formula  symmetry  case  functional  remark  result
orthorhombic Mg₃Zn₃Ga₂  Cmcm  -  PET-OMAD-S (machine-learned potential)  without LO-TO splitting  highest phonon wavenumber at q = 0 (without LO–TO splitting) 222 1/cm
orthorhombic SrZnO₂  Pna2₁  -  PBEsol  without LO-TO splitting  highest phonon wavenumber at q = 0 (without LO–TO splitting) 558 1/cm
cubic Y₂MnSe₄  Fd-3m  neutral Seᵢ, 28-atom cell  HSE06  -  theoretical largest E_g near the Fermi energy 1.462 eV; theoretical energy separation between the highest filled and lowest empty states 1.462 eV; total spin moment per cell 20 Bohr magnetons; maximum spin magnetic moment on a single atom 4.581 Bohr magnetons
hexagonal BaAuSn(11-20) surface  P-6m2  4.9 Å film  HSE06  doubtful  WF 3.38 eV
Cd3S2Te  Fdd2  Sb substituting for Te, 1 in 4  vdW-DF-cx  -  theoretical largest E_g near the Fermi energy 0.437 eV; theoretical energy separation between the highest filled and lowest empty states 0.000 eV
triclinic ScHf₅N₅  P-1  neutral V_Hf (site 3 of 3), 33-atom cell, from the pure elements  r²SCAN+SOC  doubtful: it includes the strain energy of another functional's geometry  E_f 2.96 eV
orthorhombic AgGaTe₂  Pmn2₁  -  LDA  -  average DOS within approximately ±0.4 eV of the Fermi level 0.148 states/eV per atom
tetragonal BaNb₄O₆  P4/mmm  Pb_Nb (5-fold site), 1 in 16  PBEsol  -  average DOS within approximately ±0.4 eV of the Fermi level 0.245 states/eV per atom
triclinic H₂CuSeO₅  P-1  P_O (site 5 of 5), 1 in 20  SevenNet-l3i5 (machine-learned potential)  -  substitution energy 2.65 eV
orthorhombic MoCu₄Ni₃  Pmm2  -  r2SCAN  -  atomic volume 11.7 Å³/atom
Hf2TaSe6  R-3  sheet, 4 layers  r²SCAN+D3(BJ)  -  energy of cleavage 0.41 J/m^2
L12 ScAl₃  -  neutral V_Sc, 32-atom cell  PBEsol  -  average DOS within approximately ±0.4 eV of the Fermi level 0.350 states/eV per atom
Cs2TlSb  P21/m  -  PBEsol  -  atomic volume 47.5 Å³/atom
trigonal VHfNbC₃  P3m1  -  PBEsol  -  bulk modulus B 292 GPa
monoclinic Au₄Cu₅Zn(010) surface  C2/m  7.7 Å film  HSE06  doubtful: it includes the strain energy of another functional's geometry  E_surf 1.18 J/m^2
trigonal HfZr₄Se₇Te₃  P3m1  neutral V_Se (site 2 of 7), 45-atom cell  HSE03  -  average DOS within approximately ±0.4 eV of the Fermi level 0.277 states/eV per atom